DFT results

[r²SCAN] Ta5W4Cu (P4/mmm), (110) surface, 9.1 Å film: mean distance to the closest neighbouring atom = 2.694 Å, slab thickness d between the centres of the outermost atoms = 6.768 Å, shortest interatomic distance d_min = 2.635 Å
[r²SCAN] V4C3 (R-3m), (10-11) surface, 7.5 Å film: mean distance to the closest neighbouring atom = 1.950 Å, slab thickness d between the centres of the outermost atoms = 7.073 Å, shortest interatomic distance d_min = 1.879 Å
[r2SCAN+rVV10] monoclinic CoSbS3 (C2/m), two-dimensional structure, thickness 1 layer: mean distance to the closest neighbouring atom = 2.315 Å, vertical height h between the lowest and highest atoms = 2.935 Å, cell length a = 6.113 Å
[GGA-PBEsol] wolframite-type NiMoO4 (P2/c), (001) surface, 7.3 Å film (remark: not the ground state): mean distance to the closest neighbouring atom = 1.834 Å, slab thickness d between the centres of the outermost atoms = 6.507 Å, shortest interatomic distance d_min = 1.753 Å
[r²SCAN] tetragonal NiPtRhW (I-4m2), (100) facet, 3.8 Å thick film: mean distance to the closest neighbouring atom = 2.495 Å, slab thickness d between the centres of the outermost atoms = 2.129 Å, shortest interatomic distance d_min = 2.440 Å
[GGA-PBEsol] HoPO4 (I41/amd), (110) surface, 9.8 Å film: mean distance to the closest neighbouring atom = 1.670 Å, slab thickness d between the centres of the outermost atoms = 9.110 Å, shortest interatomic distance d_min = 1.537 Å
[r²SCAN] rhombohedral Y5P4Sb (R-3m), (11-20) facet, 8.0 Å thick film: mean distance to the closest neighbouring atom = 2.756 Å, slab thickness d between the centres of the outermost atoms = 6.939 Å, shortest interatomic distance d_min = 2.697 Å
[HSE06] rhombohedral Cd4S3Te (R3m), (11-20) facet, 8.5 Å thick film: mean distance to the closest neighbouring atom = 2.527 Å, slab thickness d between the centres of the outermost atoms = 7.642 Å, shortest interatomic distance d_min = 2.466 Å
[r²SCAN] tetragonal In2ZnLa3 (P4/mmm), (110) facet, 5.3 Å thick film: mean distance to the closest neighbouring atom = 3.246 Å, slab thickness d between the centres of the outermost atoms = 3.111 Å, shortest interatomic distance d_min = 3.161 Å
[GGA-PBEsol] hexagonal NaGeSb (P6_3mc), (10-10) facet, 10.4 Å thick film: mean distance to the closest neighbouring atom = 2.812 Å, slab thickness d between the centres of the outermost atoms = 9.325 Å, shortest interatomic distance d_min = 2.662 Å
[r²SCAN] Sc2PBi (R-3m), (11-20) surface, 7.6 Å film: mean distance to the closest neighbouring atom = 2.665 Å, slab thickness d between the centres of the outermost atoms = 6.619 Å, shortest interatomic distance d_min = 2.565 Å
[r²SCAN] trigonal Bi2TiHf3P2 (P3m1), (11-20) facet, 7.5 Å thick film: mean distance to the closest neighbouring atom = 2.570 Å, slab thickness d between the centres of the outermost atoms = 6.499 Å, shortest interatomic distance d_min = 2.375 Å
[r²SCAN] tetragonal Pd4Cr (I4/m), (001) facet, 7.7 Å thick film (remark: not the ground state): mean distance to the closest neighbouring atom = 2.706 Å, slab thickness d between the centres of the outermost atoms = 5.791 Å, shortest interatomic distance d_min = 2.697 Å
[r²SCAN] PtSbAs (P21/c), (001) surface, 6.3 Å film: mean distance to the closest neighbouring atom = 2.518 Å, slab thickness d between the centres of the outermost atoms = 4.510 Å, shortest interatomic distance d_min = 2.447 Å
[HSE06] monoclinic Al3In2As5 (Cm), (010) facet, 6.2 Å thick film: mean distance to the closest neighbouring atom = 2.482 Å, slab thickness d between the centres of the outermost atoms = 4.774 Å, shortest interatomic distance d_min = 2.426 Å
[r²SCAN] Cd4HgO5 (C2/m), (100) surface, 19.3 Å film: mean distance to the closest neighbouring atom = 2.219 Å, slab thickness d between the centres of the outermost atoms = 18.26 Å, shortest interatomic distance d_min = 2.048 Å